We ran RPBE at r²SCAN's lattice on interstitial H in HfZrO4 (space group Pc) (polar orthorhombic phase, Hf and Zr in alternate (001) planes, charge -1, C1 symmetry) and found that its d(H–Zr) at the defect (96-atom host supercell, 1 k-point) is 1.948 angstrom.